## amorphous HfO2 film surface with an areal OH density of 6.7/nm², reaction [C2H5S]* + Hf(NMe2)4 → NMe2* + [C2H5S]Hf(NMe2)3 (Hf(NMe2)4 = tetrakis(dimethylamido)hafnium) at a full inhibitor layer of ethanethiol (bound by EtSH + OH* → C2H5S* + H2O; 3.3 per nm²), less one molecule per cell,, surface cell area 1.19 nm², p = 10 Pa
transition-state theory on r2SCAN+rVV10 results
remark: not checked against measurements; an unconfirmed saddle; in the adsorbed product the ligand only bridges to the surface; one patch of a glass that a learned potential made; the separated products may be too high; with estimated vibrations
log10 of the net rate per site in s⁻¹ at 150 °C, ignoring competing reactions: -3.4
log10 of the net rate per site in s⁻¹ at 250 °C, ignoring competing reactions: -4.2
log10 of the net rate per site in s⁻¹ at 350 °C, ignoring competing reactions: -4.8

## O₂Si≡Si• centre near the SiO2/Si(111) interface, 1.4 Å from interface 1 on the amorphous SiO2 side
DFT-HSE06 results
remark: one site in one model; this method missed its lab check
vertical transition level relative to the Si valence band maximum, q = 0 → +1: -0.12 eV
relaxation energy after the vertical transition from charge 0 to +1: 0.76 eV
ΔQ between the relaxed geometries of charge states +1 and 0: 3.6 amu^½ Å

## gas-phase formation of GeH3Cl and SiH3Cl from GeH4 and SiH2Cl2 via ligand exchange
transition-state theory with Eckart tunneling on r2SCAN-D4//ωB97X-D3(BJ) results
remark: not checked against measurements
log10 of the bimolecular rate constant in cm³/(molecule·s) at 100 °C (high-pressure limit): -37.8
log10 of the bimolecular rate constant in cm³/(molecule·s) at 200 °C (high-pressure limit): -32.5
log10 of the bimolecular rate constant in cm³/(molecule·s) at 300 °C (high-pressure limit): -28.9
log10 of the bimolecular rate constant in cm³/(molecule·s) at 400 °C (high-pressure limit): -26.4

## cubic platinum (space group Fm-3m, no. 225), tensile axis ∥ [110], all other σ_ij = 0
RPBE results
remark: sensitive to the electronic smearing
true stress in tension at 1% strain: 1.10 GPa
true stress in tension at 1.75% strain: 1.60 GPa
true stress in tension at 2.1% strain: 1.77 GPa
true stress in tension at 2.5% strain: 1.88 GPa
true stress in tension at 3.1% strain: 1.96 GPa
true stress in tension at 3.4% strain: 1.97 GPa

## amorphous In-Zn oxide (In:Zn = 1:1), In atom (bonded to 5 O; 3.91 Å from the defect) at an O vacancy holding two H (charge 0; as two H on metals; the missing O was bonded to 4 In; nearest metals In at 2.1 Å, In at 2.2 Å, In at 2.2 Å, In at 2.3 Å and Zn at 3.5 Å)
DFT-r2SCAN results
remark: such values missed their lab check, which had only other elements; a learned potential made the glass
nuclear quadrupole interaction constant C_Q(¹¹⁵In): 208 MHz
EFG tensor asymmetry: 0.27

## gas-phase ion-pair formation e⁻ + NiCpF → NiCp⁺ + F⁻ + e⁻
PBE0-D3(BJ)//ωB97X-D3(BJ) results
remark: not checked against measurements
thermodynamic threshold (T = 0 K): 8.71 eV

## isolated system of one neutral carbon atom and one neutral copper atom, head-on impact, CM-frame energies, lowest electronic state obtained
scalar-relativistic CCSD(T) results
remark: not checked against measurements
turning-point distance for a collision energy of 1000 eV: 0.3472 angstrom
turning-point distance for a collision energy of 3000 eV: 0.2144 angstrom

## substrate-free ZrO2 film 5 cation layers thick, cut parallel to the (211) plane of the antipolar Pbca crystal, bare slab, lateral cell dimensions optimized, areas based on the original cut, indices in the 10.1 × 5.3 × 5.1 Å basis
r2SCAN+rVV10 results
remark: not checked against measurements
mean bond distance from surface O to its 2 nearest-neighbor cations: 1.99 angstrom
mean Bader charge of 2-coordinate oxygen at the surface: -1.26 e
mean bond distance from surface O to its 3 nearest-neighbor cations: 2.16 angstrom
mean Bader charge of 3-coordinate oxygen at the surface: -1.34 e
mean bond distance from surface O to its 4 nearest-neighbor cations: 2.18 angstrom
mean Bader charge of 4-coordinate oxygen at the surface: -1.35 e